DFT results

r2SCAN meta-GGA run on Ir3Ge (I4/mcm), (110) surface, ending in half a plane of Ir over Ir finished: outer atoms move out from slab middle (Ir) = -0.34 Å
r2SCAN meta-GGA run on Fe-Ir compound Fe₅Ir (Cmmm), (001) facet, top layer Fe₂Ir, then 3 Fe finished: work function = 4.92 eV
r2SCAN+rVV10 run on C₄H₃KN₂O₄ (C2/c), (100) facet, top layer OH, then O, from the bulk band edges finished: ionization potential = 6.27 eV
r2SCAN meta-GGA run on Mg-Rh compound Mg₅Rh (C2/m), (001) facet, top layer a half-occupied layer of Mg, then Mg and Mg finished: work function = 3.62 eV